formula	system	method	remark	result
rutile TiO2	(110) film strained 50% of the way to the lattice of RuO2, space group Cmm2	r2SCAN+rVV10	not checked against measurements	share of O in the valence band edge 0.99; share of Ti in the conduction band edge 0.96
Al-substituted rutile TiO2 (8-f.u. supercell, 2 Al_Ti, 1 oxygen vacancy)	most stable configuration found, (001)-oriented film, 0% in-plane biaxial strain, Cm symmetry	r2SCAN+rVV10	not checked against measurements	share of O in the valence band edge 0.98; share of Ti in the conduction band edge 0.89; share of O in the conduction band edge 0.09
rutile-phase TiO2	P42/mnm film in (110) orientation, strained 0% along both in-plane directions	r2SCAN+rVV10	not checked against measurements	share of O in the valence band edge 0.97; share of Ti in the conduction band edge 0.96
anatase-based superlattice with TiO2 and GeO2 layers parallel to the (001) plane	2/2 cation-plane stacking, zero stress, P21/m symmetry	r2SCAN+rVV10	not checked against measurements	share of O in the valence band edge 0.97; share of Ti in the conduction band edge 0.98